Simulation summary

## OH-terminated m-HfO₂(1̄11) (terminal OH: 2.3 nm⁻², bridging OH: 2.3 nm⁻²), surface O atom (bonded to 2 Hf, and to C of the adsorbate; 0.8 Å below the adsorbate-free surface's top heavy atom) beside intact adsorbed C2H2, areal coverage of 0.76 per square nanometer
r²SCAN ΔSCF on r²SCAN+rVV10 geometries results
remark: its lab check passed, but had no case like this; a bond of the surface opens
O 1s core ionization energy (relative to the vacuum level of the surface with no adsorbate, calibrated using one experimental peak): 536.70 eV
binding energy offset of the oxygen 1s photoemission peak from the substrate's own peak: 1.50 eV
initial-state contribution to the O 1s core-level shift relative to the substrate peak: 1.03 eV
O 1s core-level shift from the substrate line (final-state part only): 0.47 eV

## hydroxylated w-ZnO(0001) with a bridging OH coverage of 5.6 nm⁻², surface O atom (bonded to H and Zn, and to Al of the adsorbate; donating an H bond to O; 0.6 Å above the adsorbate-free surface's top heavy atom) beside reacted AlEt3 (split into C4H10Al (on O) and C2H5 (on Zn)), areal coverage of 0.92 per square nanometer
HSE06 ΔSCF on r²SCAN+rVV10 geometries results
remark: its lab check passed, but had no case like this; the slab has an unscreened polarization field; the slab's own field lowers the top's lines by roughly 0.2 eV against the substrate's; other products may be lower
O 1s core ionization energy (relative to the vacuum level of the surface with no adsorbate, calibrated using one experimental peak): 534.49 eV
binding energy offset of the oxygen 1s photoemission peak from the substrate's own peak: 1.37 eV

## (2×2)-O/Ru(0001) (0.25 ML, hcp hollow), O atom (bonded to C and Si) of intact adsorbed Si(nPr)(OMe)3, areal coverage of 0.57 per square nanometer
PBEsol ΔSCF on r²SCAN+rVV10 geometries results
remark: its lab check passed, but had no case like this
binding energy of the O 1s photoemission line (zero at the Fermi level, calibrated using one measured line): 532.67 eV

## (100)-oriented Si₀.₅Ge₀.₅ with a bare surface (tilted dimers, p(2×2) superstructure), O atom (bonded to 2 O) of intact adsorbed O3, areal coverage of 0.82 per square nanometer
PBEsol ΔSCF on r²SCAN+rVV10 geometries results
remark: one random arrangement of the alloy; at best metastable, as a reacted form is lower; less sure, as electrons probably drifted into a level that the hole pulls down
O 1s core ionization energy (relative to the vacuum level of the surface with no adsorbate, calibrated using one experimental peak): 537.87 eV

## dimerized Ge(100) (2×1) with a monolayer of Cl, one on each dimer atom, O atom (in O4Ru; bonded to Ru) of reacted RuO4 (inserted into a surface bond), areal coverage of 0.78 per square nanometer
r²SCAN ΔSCF on r²SCAN+rVV10 geometries results
remark: its lab check passed, but had no case like this; other products may be lower; less sure, as electrons probably drifted into a level that the hole pulls down
O 1s core ionization energy (relative to the vacuum level of the surface with no adsorbate, calibrated using one experimental peak): 536.52 eV

## hydroxylated β-Ga₂O₃(010) (5.8 terminal OH/nm², 5.8 bridging OH/nm²), surface O atom (bonded to H and Ga, and to Ti of the adsorbate; 0.4 Å below the adsorbate-free surface's top heavy atom; one of 2 alike) beside the adsorbed product of the step O-H* + TiCl4 → O-TiCl3* + HCl, areal coverage of 0.73 per square nanometer
r²SCAN ΔSCF on r²SCAN+rVV10 geometries results
remark: its lab check passed, but had no case like this; the product may have lower forms
O 1s core ionization energy (relative to the vacuum level of the surface with no adsorbate, calibrated using one experimental peak): 537.35 eV
binding energy offset of the oxygen 1s photoemission peak from the substrate's own peak: 1.61 eV
initial-state contribution to the O 1s core-level shift relative to the substrate peak: 0.96 eV
O 1s core-level shift from the substrate line (final-state part only): 0.65 eV

## adsorbate-free Al(111), O atom (bonded to 3 Al of the surface) of reacted RuO4 (split into O3Ru (on Al) and O (on Al)), areal coverage of 0.91 per square nanometer
RPBE ΔSCF on r²SCAN+rVV10 geometries results
remark: its lab check passed, but had no case like this; other products may be lower
binding energy of the O 1s photoemission line (zero at the Fermi level, calibrated using one measured line): 531.02 eV

## SiO₂(101) (α-cristobalite, single SiOH: 4.9 nm⁻²), O atom (in C2H6O3P; bonded to P; accepting 2 H bonds from O) of the adsorbed product of the step O-H* + PO(OMe)3 → O-PO(OMe)2* + MeOH, areal coverage of 0.61 per square nanometer
HSE06 ΔSCF on r²SCAN+rVV10 geometries results
remark: its lab check passed, but had no case like this; the product may have lower forms
O 1s core ionization energy (relative to the vacuum level of the surface with no adsorbate, calibrated using one experimental peak): 537.41 eV
binding energy offset of the oxygen 1s photoemission peak from the substrate's own peak: -0.54 eV

## clean RuAl(110) surface, O atom (bonded to C; O-C 1.18 Å; one of 2 alike) of intact adsorbed dicobalt hexacarbonyl tert-butylacetylene, areal coverage of 1.00 per square nanometer
r²SCAN ΔSCF on r²SCAN+rVV10 geometries results
remark: its lab check passed, but had no case like this; partly dissociated, with a bond stretched by over 18%; at best metastable, as a reacted form is lower
binding energy of the O 1s photoemission line (zero at the Fermi level, calibrated using one measured line): 530.74 eV

## monoclinic HfO2(010) between Mo(110) electrodes with 5.6 more O per nm², added O atom (bonded to 1 Hf at 1.98 Å and 2 Mo at 2.00 to 2.06 Å; 1.5 Å outside the electrode's outer plane) at interstitial O (1.5 Å outside the electrode's outer plane) in a stack
LAK ΔSCF on r²SCAN geometries results
remark: atoms' shifts narrowly missed their lab check; one small model of the interface; the oxide's binding energies are probably too high
O 1s CEBE (zero at E_F, scale calibrated to one measured line): 530.02 eV

## β-Si₃N₄(0001) termination carrying 6.0 NH₂ + 6.0 NH per nm², O atom (in C4FeO4; bonded to C; one of 4 alike) of the adsorbed product of the step Fe(CO)5 → Fe(CO)4* + CO, areal coverage of 0.67 per square nanometer
HSE06 ΔSCF on r²SCAN+rVV10 geometries results
remark: its lab check passed, but had no case like this; the product may have lower forms; less sure, as electrons probably drifted into a level that the hole pulls down
O 1s core ionization energy (relative to the vacuum level of the surface with no adsorbate, calibrated using one experimental peak): 537.15 eV

## TiN(111)/orthorhombic Hf₀.₅Zr₀.₅O₂/TiN(111) stack with 5.6 additional O atoms per nm², O atom (bonded to 1 Si at 1.65 Å, 1 Zr at 2.11 Å and 1 Hf at 2.12 Å; bonded to the added Si; 3.8 Å into the orthorhombic Hf0.5Zr0.5O2 from the electrode's outer plane that the polarization points away from) at Si on Zr's site (3.2 Å into the orthorhombic Hf0.5Zr0.5O2 from the electrode's outer plane that the polarization points away from) in a stack
PBEsol ΔSCF on r²SCAN geometries results
remark: atoms' shifts narrowly missed their lab check; one small model of the interface; the oxide has a head-to-head domain wall; the oxide's binding energies are probably too high
O 1s CEBE (zero at E_F, scale calibrated to one measured line): 532.17 eV

## hydroxylated (0001) surface of α-Al₂O₃ with a bridging OH density of 15.3 nm⁻², surface O atom (bonded to 2 Al, and to Si of the adsorbate; 0.1 Å above the adsorbate-free surface's top heavy atom; one of 2 alike) beside the adsorbed product of the step O-H* + O-Si(SiCl3)Cl2* → (O)2Si(SiCl3)Cl* + HCl (earlier: Si2Cl6 binds at O-H and loses Cl as HCl; SiCl3 = trichlorosilyl), areal coverage of 0.73 per square nanometer
r²SCAN ΔSCF on r²SCAN+rVV10 geometries results
remark: its lab check passed, but had no case like this; the product may have lower forms
O 1s core ionization energy (relative to the vacuum level of the surface with no adsorbate, calibrated using one experimental peak): 535.06 eV
binding energy offset of the oxygen 1s photoemission peak from the substrate's own peak: 0.82 eV
initial-state contribution to the O 1s core-level shift relative to the substrate peak: 0.65 eV
O 1s core-level shift from the substrate line (final-state part only): 0.17 eV

## bare Rh(111), O atom (in CH2O; bonded to C, and to 2 Rh of the surface) of the adsorbed product of the step OMe* → H2C=O* + H* (earlier: OMe is adsorbed alone), coverage 1.01 per nm²
r²SCAN ΔSCF on r²SCAN+rVV10 geometries results
remark: the product may have lower forms
binding energy of the O 1s photoemission line (zero at the Fermi level, calibrated using one measured line): 530.46 eV

## hydroxylated bixbyite In₂O₃(111) substrate with 3.4 × 10¹⁴ bridging OH groups/cm², surface O atom (bonded to 3 In, and to Zn of the adsorbate; 0.4 Å below the adsorbate-free surface's top heavy atom) beside the adsorbed product of the step O-ZnEt* + H2O → O-Zn(OH)* + C2H6 (earlier: ZnEt2 binds at O-H and loses Et as C2H6), areal coverage of 0.56 per square nanometer
r²SCAN ΔSCF on r²SCAN+rVV10 geometries results
remark: its lab check passed, but had no case like this; the product may have lower forms
O 1s core ionization energy (relative to the vacuum level of the surface with no adsorbate, calibrated using one experimental peak): 534.17 eV
binding energy offset of the oxygen 1s photoemission peak from the substrate's own peak: 0.30 eV
initial-state contribution to the O 1s core-level shift relative to the substrate peak: 0.10 eV
O 1s core-level shift from the substrate line (final-state part only): 0.20 eV

## hydroxylated monoclinic ZrO₂(1̄11) surface (4.5 bridging OH/nm²), surface O atom (bonded to H and Zr, and to Si of the adsorbate; 0.2 Å above the adsorbate-free surface's top heavy atom) beside intact adsorbed SiH2Cl2, areal coverage of 0.75 per square nanometer
r²SCAN ΔSCF on r²SCAN+rVV10 geometries results
remark: its lab check passed, but had no case like this; at best metastable, as a reacted form is lower; a bond of the surface opens
O 1s core ionization energy (relative to the vacuum level of the surface with no adsorbate, calibrated using one experimental peak): 536.96 eV
binding energy offset of the oxygen 1s photoemission peak from the substrate's own peak: 2.30 eV
initial-state contribution to the O 1s core-level shift relative to the substrate peak: 0.98 eV
O 1s core-level shift from the substrate line (final-state part only): 1.32 eV

## hydroxylated hexagonal La₂O₃(0001) (10.0 OH/nm²), O atom (in C4H13HfN2O; bonded to H and Hf; accepting an H bond from O) of the adsorbed product of the step O-Hf(NMe2)3* + H2O → O-Hf(NMe2)2(OH)* + HNMe2 (earlier: Hf(NMe2)4 binds at O-H and loses NMe2 as HNMe2), areal coverage of 0.83 per square nanometer
PBEsol ΔSCF on r²SCAN+rVV10 geometries results
remark: its lab check passed, but had no case like this; one of several forms of this termination; the surface is metastable, as it has a lower form; the product may have lower forms; a little less sure, as it converged slowly
O 1s core ionization energy (relative to the vacuum level of the surface with no adsorbate, calibrated using one experimental peak): 534.40 eV

## 4H-SiC(000-1), with one H on each top C atom, O atom (in HO2; bonded to H and O) of reacted O2 (turned into HO2 (with H from the slab, on C)), coverage 1.02 per nm²
PBEsol ΔSCF on r²SCAN+rVV10 geometries results
remark: other products may be lower; less sure, as electrons probably drifted into a level that the hole pulls down
O 1s core ionization energy (relative to the vacuum level of the surface with no adsorbate, calibrated using one experimental peak): 536.03 eV

## dimerized Si(100) (2×1) with a monolayer of H, one on each dimer atom, O atom (bonded to 2 Si of the surface) of reacted MoOCl4 (split into Cl4Mo (on H) and O (on Si)), areal coverage of 0.85 per square nanometer
HSE06 ΔSCF on r²SCAN+rVV10 geometries results
remark: its lab check passed, but had no case like this; other products may be lower
O 1s core ionization energy (relative to the vacuum level of the surface with no adsorbate, calibrated using one experimental peak): 535.98 eV

## amorphous Ta2O5 with 4.7 OH per nm², surface O atom (bonded to Ta, and to Al of the adsorbate; 1.2 Å below the adsorbate-free surface's top heavy atom) beside the adsorbed product of the step O-H* + AlEt3 → O-AlEt2* + C2H6, coverage 0.79 per nm²
PBEsol ΔSCF on r²SCAN+rVV10 geometries results
remark: its lab check passed, but had no case like this; one small patch, and a learned potential made the glass; the surface is metastable, as it has a lower form; the product may have lower forms
O 1s core ionization energy (relative to the vacuum level of the surface with no adsorbate, calibrated using one experimental peak): 534.72 eV
binding energy offset of the oxygen 1s photoemission peak from the substrate's own peak: -0.62 eV

## clean rutile TiO₂(110), surface O atom (bonded to 2 Ti, and to Mo of the adsorbate; 0.1 Å above the adsorbate-free surface's top heavy atom) beside reacted MoO2Cl2 (split into ClMoO2 (on O and Ti) and Cl (on Ti)), areal coverage of 0.87 per square nanometer
PBEsol ΔSCF on r²SCAN+rVV10 geometries results
remark: its lab check passed, but had no case like this; other products may be lower
O 1s core ionization energy (relative to the vacuum level of the surface with no adsorbate, calibrated using one experimental peak): 537.01 eV
binding energy offset of the oxygen 1s photoemission peak from the substrate's own peak: 0.89 eV

## adsorbate-free CoSi₂(111) cut to expose an intact Si-Co-Si sandwich layer, O atom (bonded to 2 Si and Co of the surface) of reacted RuO4 (split into O3Ru (on Co and Si) and O (on Co and Si)), areal coverage of 0.91 per square nanometer
r²SCAN ΔSCF on r²SCAN+rVV10 geometries results
remark: its lab check passed, but had no case like this; other products may be lower
binding energy of the O 1s photoemission line (zero at the Fermi level, calibrated using one measured line): 530.64 eV

## AlN(0001) with its top Al layer fully capped by OH and H₂O in a 3:1 ratio, surface O atom (bonded to Al, and to B of the adsorbate; level with the adsorbate-free surface's top heavy atom) beside intact adsorbed BCl3, areal coverage of 1.00 per square nanometer
HSE06 ΔSCF on r²SCAN+rVV10 geometries results
remark: its lab check passed, but had no case like this; the slab has an unscreened polarization field; the surface is metastable, as it has a lower form; the slab's own field lowers the top's lines by roughly 0.55 eV against the substrate's; a bond of the surface opens
O 1s core ionization energy (relative to the vacuum level of the surface with no adsorbate, calibrated using one experimental peak): 535.67 eV

## p(2×1)-O/W(110) (0.5 ML, threefold hollow), O atom (in OH; bonded to H, and to 3 W of the surface) of the adsorbed product of the step H2O → OH* + H* (H2O dissociates at a bond to H), areal coverage of 0.88 per square nanometer
r²SCAN ΔSCF on r²SCAN+rVV10 geometries results
remark: its lab check passed, but had no case like this; the product may have lower forms
binding energy of the O 1s photoemission line (zero at the Fermi level, calibrated using one measured line): 532.44 eV

## amorphous Si2N2O with 1.7 NH2, 3.4 OH and 3.4 NH per nm², O atom (bonded to N and Si of the surface) of adsorbed atomic O, coverage 0.85 per nm²
PBEsol ΔSCF on r²SCAN+rVV10 geometries results
remark: its lab check passed, but had no case like this; one small patch, and a learned potential made the glass; the surface is metastable, as it has a lower form; a bond of the surface opens
O 1s core ionization energy (relative to the vacuum level of the surface with no adsorbate, calibrated using one experimental peak): 537.14 eV
binding energy offset of the oxygen 1s photoemission peak from the substrate's own peak: 0.80 eV

## hydroxylated bixbyite Y₂O₃(111) substrate with 3.1 × 10¹⁴ bridging OH groups/cm², surface O atom (bonded to 3 Y, and to Zn of the adsorbate; 0.4 Å below the adsorbate-free surface's top heavy atom) beside the adsorbed product of the step O-H* + ZnEt2 → O-ZnEt* + C2H6, areal coverage of 0.52 per square nanometer
r²SCAN ΔSCF on r²SCAN+rVV10 geometries results
remark: its lab check passed, but had no case like this; the product may have lower forms
O 1s core ionization energy (relative to the vacuum level of the surface with no adsorbate, calibrated using one experimental peak): 532.95 eV
binding energy offset of the oxygen 1s photoemission peak from the substrate's own peak: 0.06 eV
initial-state contribution to the O 1s core-level shift relative to the substrate peak: 0.10 eV
O 1s core-level shift from the substrate line (final-state part only): -0.04 eV

## pristine NiSi(010) in the Pnma setting with b as the smallest lattice parameter, O atom (bonded to C; O-C 1.14 Å; one of 3 alike) of intact adsorbed dicobalt hexacarbonyl tert-butylacetylene, areal coverage of 0.44 per square nanometer
r²SCAN ΔSCF on r²SCAN+rVV10 geometries results
remark: its lab check passed, but had no case like this; the thin slab distorts; the surface is metastable, as it has a lower form; partly dissociated, with a bond stretched by over 18%; a bond of the surface opens; a charge-transfer final state, so the main line may lie higher
binding energy of the O 1s photoemission line (zero at the Fermi level, calibrated using one measured line): 532.79 eV

## clean GaN(101̄0) surface, O atom (in C5HF6O2; bonded to C, and to Ga of the surface; O-C 1.32 Å, O-surface Ga 1.87 Å) of reacted hexafluoroacetylacetone (enol) (split into C5HF6O2 (on Ga and N) and H (on N)), areal coverage of 1.01 per square nanometer
HSE06 ΔSCF on r²SCAN+rVV10 geometries results
remark: its lab check passed, but had no case like this; other products may be lower
O 1s core ionization energy (relative to the vacuum level of the surface with no adsorbate, calibrated using one experimental peak): 536.64 eV